First-principles data

[PBEsol] GeBi2Se2Te2 (Imm2, no. 44): theoretical density = 7.152 g/cm^3, avg. NN distance rNN = 2.776 Å, lattice parameter a = 5.915 Å, b = 5.980 Å, c-axis lattice parameter = 11.87 Å
[PBEsol] KSnPBr2 (P-6m2, no. 187): theoretical density = 3.650 g/cm^3, avg. NN distance rNN = 2.776 Å, lattice parameter a = 4.391 Å, c-axis lattice parameter = 9.497 Å, average nearest-neighbor distance at the 5-coordinate Sn site = 2.645 Å
[PBE] NbMoTe3 (P2_1/m, no. 11): theoretical density = 7.923 g/cm^3, avg. NN distance rNN = 2.723 Å, lattice parameter a = 7.061 Å, b = 3.609 Å, c-axis lattice parameter = 9.754 Å, conventional unit cell angle β = 105.4 deg
[PBEsol] Fe3AuZn2 (P-3m1, no. 164): theoretical density = 10.55 g/cm^3, avg. NN distance rNN = 2.478 Å, lattice parameter a = 4.110 Å, c-axis lattice parameter = 5.326 Å, average nearest-neighbor distance at the 14-coordinate Fe site = 2.708 Å
[r2SCAN] Lu2TaNbO8 (C2, no. 5): theoretical density = 8.737 g/cm^3, avg. NN distance rNN = 1.953 Å, lattice parameter a = 6.971 Å, b = 10.84 Å, c-axis lattice parameter = 5.047 Å, conventional unit cell angle β = 131.5 deg
[r2SCAN] Ti3Hf (P6_3/mmc, no. 194): theoretical density = 7.204 g/cm^3, avg. NN distance rNN = 2.918 Å, lattice parameter a = 6.024 Å, c-axis lattice parameter = 4.725 Å, average nearest-neighbor distance at the 12-coordinate Hf site = 2.989 Å
[r2SCAN] NiGa2O4 (I4/mmm, no. 139): theoretical density = 5.976 g/cm^3, avg. NN distance rNN = 1.814 Å, lattice parameter a = 3.785 Å, c-axis lattice parameter = 10.17 Å, Ga-site bond distance averaged over the first neighbor shell = 1.755 Å
[PBE] LaBiAl2O6 (P4/mmm, no. 123): theoretical density = 7.494 g/cm^3, avg. NN distance rNN = 2.058 Å, lattice parameter a = 3.808 Å, c-axis lattice parameter = 7.605 Å, average nearest-neighbor distance at the 12-coordinate Bi site = 2.693 Å
[PBE] Cu5Ta3 (P-6m2): theoretical density = 11.88 g/cm^3, avg. NN distance rNN = 2.491 Å, lattice parameter a = 4.238 Å, c-axis lattice parameter = 7.733 Å, Ta-site bond distance averaged over the first neighbor shell = 2.719 Å
[PBE] Ge2ZrTiO6 (Pmm2, no. 25): theoretical density = 4.539 g/cm^3, avg. NN distance rNN = 1.960 Å, lattice parameter a = 3.887 Å, b = 7.705 Å, c-axis lattice parameter = 4.646 Å, average nearest-neighbor distance at the 8-coordinate Ge site = 2.591 Å
[PBEsol] FeCoNi6 (R-3m): theoretical density = 9.132 g/cm^3, avg. NN distance rNN = 2.392 Å, lattice parameter a = 3.916 Å, c-axis lattice parameter = 19.18 Å, average nearest-neighbor distance at the 8-coordinate Fe site = 2.397 Å
[PBE] Al2HfZrSi2 (P-3m1, no. 164): theoretical density = 6.237 g/cm^3, avg. NN distance rNN = 2.694 Å, lattice parameter a = 4.479 Å, c-axis lattice parameter = 5.822 Å, average nearest-neighbor distance at the 3-coordinate Al site = 2.586 Å
[PBEsol] Fe3GaC (Pm-3m): theoretical density = 8.046 g/cm^3, avg. NN distance rNN = 2.014 Å, lattice parameter a = 3.719 Å, average nearest-neighbor distance at the 12-coordinate Ga site = 2.630 Å
[PBE] InGa2AlP4 (Cm): theoretical density = 3.791 g/cm^3, avg. NN distance rNN = 2.404 Å, lattice parameter a = 14.74 Å, b = 3.962 Å, c-axis lattice parameter = 6.859 Å, conventional unit cell angle β = 117.6 deg
[PBE] alpha-Sn (Fd-3m): theoretical density = 5.355 g/cm^3, avg. NN distance rNN = 2.881 Å, lattice parameter a = 6.653 Å, average nearest-neighbor distance at the 4-coordinate Sn site = 2.881 Å; vs lab value: density 5.765 g/cm³ (gray tin), a = 6.493 Å (diamond cubic)
[r2SCAN] BaSrHf2O6 (Fm-3m, no. 225), (001) in-plane biaxial strain of -1.2%: theoretical density = 8.104 g/cm^3, avg. NN distance rNN = 2.220 Å, distance from barium to the closest atom in its first coordination shell = 2.889 Å, longest Ba–neighbour distance in the first coordination sphere = 2.916 Å, (001) out-of-plane strain = 0.594 %